{"formula": "KCl", "experiment": "electron mass = 0.92 m_e (rock salt, polaron mass)", "xc": "GLLB-SC", "electron effective mass [m₀]": 0.50}
{"formula": "LaCoGe3", "sg": "I4mm", "xc": "HSE06 hybrid DFT", "remark": "without LO-TO splitting", "top zone-centre optical mode [cm^-1]": 283}
{"formula": "Rb2LiRhBr6", "sg": "P-3m1", "case": "uniaxial [11-20] strain of +3%", "xc": "r2SCAN meta-GGA", "cell parameter a [angstrom]": 7.380, "unit-cell parameter c [angstrom]": 6.420, "mass density [g/cm^3]": 4.091, "average nearest-neighbor distance ⟨d_NN⟩ [angstrom]": 2.746, "distance from rubidium to the furthest atom in its first coordination sphere [angstrom]": 3.805, "average transverse strain [%]": -0.602}
{"formula": "SrPtNi", "sg": "Imma", "xc": "DFT-LDA", "density of states within about 0.4 eV of the Fermi energy [states/eV per atom]": 0.705}
{"formula": "K2Mg3SiP4", "sg": "C222", "xc": "DFT (PBEsol)", "directionally averaged hole effective mass (harmonic mean) [m₀]": 0.903, "shear modulus (VRH average) [GPa]": 14.17, "isotropic Young's modulus in the Voigt–Reuss–Hill (VRH) scheme [GPa]": 36.12, "Poisson's ratio ν_H in the Hill approximation": 0.275, "polycrystalline longitudinal sound velocity [km s⁻¹]": 4.635}
{"formula": "ordered Mg0.25Cd0.75O", "sg": "Pmmm", "xc": "DFT-LDA", "remark": "doubtful: it includes the strain energy of another functional's geometry", "heat of formation [eV atom⁻¹]": -1.53}
{"formula": "SrAl2C2", "sg": "P-3m1", "case": "+2.4% biaxial strain parallel to (0001)", "xc": "DFT-LDA", "volume per atom [Å^3/atom]": 14.2}
{"formula": "Mo3B4", "sg": "Immm", "xc": "HSE06 hybrid DFT", "heat of formation [eV atom⁻¹]": -0.45}
{"formula": "Zn2CdSe3", "sg": "I2_12_12_1", "xc": "DFT-LDA", "remark": "doubtful: it includes the strain energy of another functional's geometry", "heat of formation [eV atom⁻¹]": -0.47}
{"formula": "CoNi3Pd2", "sg": "P3m1", "xc": "HSE06 hybrid DFT", "heat of formation [eV atom⁻¹]": -0.10}
{"formula": "MnPt2Ga", "sg": "Fm-3m", "xc": "HSE06 hybrid DFT", "calculated energy gap [eV]": 0.00}
{"formula": "Ca3SSe2", "sg": "P-3m1", "xc": "DFT (PBEsol)", "Debye characteristic temperature from elastic data [K]": 367.6}
{"formula": "MgCd2S2Te", "sg": "P3m1", "case": "+1.5% biaxial strain parallel to (0001)", "xc": "SevenNet-l3i5 (machine-learned potential)", "lowest zone-centre optic mode frequency (negative when imaginary) [cm^-1]": 35.92}
{"formula": "MgYAg2Si2", "sg": "P-3m1", "xc": "SCAN", "heat of formation [eV atom⁻¹]": -0.38}
{"formula": "NbOClBr2", "sg": "C2", "xc": "r2SCAN+D3(BJ)", "cell parameter a [angstrom]": 13.01, "b lattice parameter [angstrom]": 3.897, "unit-cell parameter c [angstrom]": 11.25, "mass density [g/cm^3]": 3.998, "average nearest-neighbor distance ⟨d_NN⟩ [angstrom]": 2.196, "angle β between the conventional lattice vectors a and c [°]": 117.6}
{"formula": "ordered Cd0.8Hg0.2Se", "sg": "R3m", "xc": "MACE-MPA-0+D3(BJ) (machine-learned potential)", "remark": "without LO-TO splitting", "top zone-centre optical mode [cm^-1]": 191}
{"formula": "YAl3Hf2N4", "sg": "Cm", "xc": "HSE06+D3(BJ)", "heat of formation [eV atom⁻¹]": -1.13}
{"formula": "Zr6Nb", "sg": "R-3", "xc": "HSEsol", "volume per atom [Å^3/atom]": 21.8}
{"formula": "SrPb5S6", "sg": "C2/m", "xc": "r2SCAN+SOC", "volume per atom [Å^3/atom]": 26.8}
{"formula": "SrAgTeCl", "sg": "P4/nmm", "xc": "PET-OMAD-S (machine-learned potential)", "heat of formation [eV atom⁻¹]": -1.39}
{"formula": "Si2GeSn", "sg": "R3m", "case": "+1.6% biaxial strain in the (0001) plane", "xc": "HSE06 hybrid DFT", "calculated energy gap [eV]": 0.39}
{"formula": "Zr8FeNiCo2", "sg": "P422", "xc": "r2SCAN+rVV10", "remark": "doubtful: it includes the strain energy of another functional's geometry", "heat of formation [eV atom⁻¹]": -0.16}
{"formula": "LuO3", "sg": "Cmcm", "case": "-1% biaxial strain parallel to (001)", "xc": "optB88-vdW", "calculated energy gap [eV]": 0.00}
{"formula": "ScTiAg", "sg": "P4/nmm", "xc": "BEEF-vdW", "volume per atom [Å^3/atom]": 19.6}
{"formula": "K2NiF4-type Rb2ZnF4", "xc": "TASK", "calculated minimum vertical band gap [eV]": 8.128}
{"formula": "Sn3GeSi2", "sg": "P-1", "xc": "HSE06 hybrid DFT", "remark": "doubtful", "calculated energy gap [eV]": 0.37}
{"formula": "NbAsP", "sg": "P4/nmm", "case": "at the lattice parameters of HfAsP", "xc": "DFT (PBEsol)", "density of states within about 0.2 eV of the Fermi energy [states/eV per atom]": 0.434, "Drude plasma energy ħω_p averaged over directions [eV]": 4.443, "ω_p (basal plane) [eV]": 4.928, "unscreened plasma frequency along c [eV]": 3.263, "(ρλ)_avg over directions [10⁻¹⁶ Ω m²]": 13.97, "in-plane ρ_0 × λ (⊥ c) [10⁻¹⁶ Ω m²]": 11.52}
{"formula": "Mg6ZrO8", "sg": "Fm-3m", "xc": "HSE06 hybrid DFT", "calculated minimum vertical band gap [eV]": 6.270}
{"formula": "Sr3LaY3O9", "sg": "R3", "xc": "MACE-MPA-0+D3(BJ) (machine-learned potential)", "volume per atom [Å^3/atom]": 16.8}
{"formula": "ordered In0.4Al0.6As0.4Sb0.6", "sg": "R3m", "xc": "DFT-LDA", "volume per atom [Å^3/atom]": 28.0}
{"formula": "BaSrCdAs2", "sg": "Cmc2_1", "xc": "TASK", "directionally averaged hole effective mass (harmonic mean) [m₀]": 0.356}
{"formula": "ilmenite SnTiO3", "xc": "HSE06 hybrid DFT", "remark": "doubtful: it relaxed to a cell whose proportions differ from the given one's by over 8%", "volume per atom [Å^3/atom]": 17.4}